DFT results

As2Ga3In3P4 (Cm)
functional: PBE
mh* (harmonic average over directions): 0.118 m₀

MnSnO3 (R3c)
functional: PBE+U
remark: not the ground state
net magnetization: 1.0 μ_B/atom

(001)-oriented face-centered cubic zinc surface, 5.8 Å thick film
functional: PBEsol
remark: doubtful
average nearest-neighbor distance: 2.703 Å
vertical distance between the film's topmost and bottommost nuclei: 3.865 Å
minimum nearest-neighbour distance: 2.703 Å

(10-11)-oriented FeNi2Pt2 surface (R-3m), 6.9 Å thick film
functional: PBEsol
average nearest-neighbor distance: 2.450 Å
vertical distance between the film's topmost and bottommost nuclei: 5.953 Å
minimum nearest-neighbour distance: 2.364 Å